{"formula": "Al1 As3 B1 Ga1", "sg": "Imm2, no. 44", "xc": "PBEsol", "cell volume per atom [Å^3/atom]": 19.5}
{"formula": "(112̄0) C1 Sn1 Y2 surface", "sg": "R3̄m, no. 166", "case": "5.4-Å-thick slab", "xc": "r2SCAN+D3(BJ)", "electronic DOS in a window of about ±0.2 eV centered on the Fermi energy [states/eV per atom]": 0.373}
{"formula": "In6 N1 P5", "sg": "Pmm2, no. 25", "case": "neutral N self-interstitial, 24-site supercell, all Δμ = 0 relative to the elemental phases", "xc": "LDA", "remark": "doubtful: it includes the strain energy of another functional's geometry", "energy of formation [eV]": 1.03}
{"formula": "FrKCl2", "sg": "R-3m", "case": "(11-20) surface, 11.7 Å film", "xc": "PET-MAD-S 1.6+D3(BJ) (machine-learned potential)", "γ_surf [J/m^2]": 0.27}
{"formula": "ordered Cs₀.₅Rb₀.₅S", "sg": "Imm2, no. 44", "xc": "PBEsol", "formation energy per atom [eV per atom]": -0.97}
{"formula": "Hf5 In3", "sg": "P4/mmm, no. 123", "xc": "HSE06", "remark": "doubtful: it includes the strain energy of another functional's geometry", "formation energy per atom [eV per atom]": -0.22}
{"formula": "(112̄0) Cl6 Li1 Pb1 Rb1 surface", "sg": "P312, no. 149", "case": "13.2-Å-thick slab", "xc": "HSE06", "γ_surf [J/m^2]": 0.19}
{"formula": "Cd3Hg3Zn2Se8", "sg": "Cmm2", "case": "P substituting for Se (next to 2 Cd, 1 Hg and 1 Zn), 1 in 16", "xc": "r2SCAN", "substitution energy [eV]": 1.91}
{"formula": "(0 0 1) LiInSi₂O₆ pyroxene surface", "case": "7.6-Å-thick slab", "xc": "r2SCAN", "conduction band minimum below the vacuum level [eV]": 4.03}
{"formula": "N2 Ti1 V2 W1", "sg": "Imm2, no. 44", "xc": "PBEsol+DMFT", "maximum dynamically screened moment of a d shell in the paramagnetic state [μB]": 0.248, "largest unscreened (instantaneous) d-shell local moment [μB]": 1.828, "quasiparticle mass renormalisation": 1.264}
{"formula": "Hf6ZnSn2", "case": "(10-10) film, about 13 Å thick (on the ordered crystal's own axes)", "xc": "HSE06", "calculated Eg [eV]": 0.00}
{"formula": "La2NiZnO6", "sg": "C2/m", "case": "neutral La vacancy, 40-atom cell", "xc": "r2SCAN", "mean radial shift ⟨Δr⟩ of the defect's first neighbours (negative if inward) [Å]": 0.220, "max. displacement of host atoms [Å]": 0.254}
{"formula": "Hf1 La2 O6 Sr1", "sg": "R3, no. 146", "case": "neutral missing La atom (site 1 of 2), supercell size: 40 atoms", "xc": "SCAN+rVV10", "total spin magnetic moment of the cell [μB]": 3, "largest on-site spin moment [μB]": 0.497}
{"formula": "Bi1 S4 Sr3", "sg": "I4/mmm, no. 139", "xc": "r2SCAN", "electronic DOS in a window of about ±0.2 eV centered on the Fermi energy [states/eV per atom]": 0.124}
{"formula": "(1 1 0) Hf1 N2 Sc1 surface", "sg": "P4/mmm, no. 123", "case": "9.0-Å-thick slab", "xc": "r2SCAN", "average nearest-neighbor distance ⟨dNN⟩ [Å]": 2.178, "film thickness measured between the outermost atomic centers [Å]": 6.762, "minimum interatomic distance [Å]": 2.067}
{"formula": "Sr₃V₂O₈ (strontium orthovanadate)", "sg": "C2, no. 5", "case": "(1 0 0) facet, 4.4-Å-thick slab", "xc": "r2SCAN", "ionization potential (IP) [eV]": 5.55}